Calculated properties

With r2SCAN+rVV10, we obtain for perovskite NdScO$_{3}$(100) grown on cubic Si(110) a W$_{sep}$ of 1.98 J/m2, a minimum interfacial distance of 1.71 Å and an interface dipole potential step ΔV of -1.69 eV. Calculations on the β-(In$_{0.25}$Ga$_{0.75}$)$_{2}$O$_{3}$/β-(In$_{0.125}$Ga$_{0.875}$)$_{2}$O$_{3}$ interface on a (001) β-Al$_{0.5}$In$_{0.5}$GaO$_{3}$ substrate with a dielectric-dependent hybrid + spin-orbit coupling yield a conduction band offset E$_{c}$(β-(In0.125Ga0.875)2O3) − E$_{c}$(β-(In0.25Ga0.75)2O3) of 0.105 eV, a theoretical band gap E$_{g}$ of β-(In0.25Ga0.75)2O3 of 4.52 eV and a theoretical band gap E$_{g}$ of β-(In0.125Ga0.875)2O3 of 4.66 eV. With r2SCAN+rVV10, we obtain for monolayer Ca(OH)$_{2}$ stacked on monolayer arsenene an interlayer adhesion energy of 11.5 meV Å⁻², a vertical distance between the layers of 2.48 Å and a potential step due to the interface dipole of -0.222 eV. Calculations on hexagonal WS$_{2}$(0001) grown on cubic Si(100), coincidence cell 4 with r2SCAN+rVV10 yield a W$_{sep}$ of 0.417 J/m2, a minimum interfacial distance of 2.44 Å and an interface dipole potential step ΔV of -0.114 eV.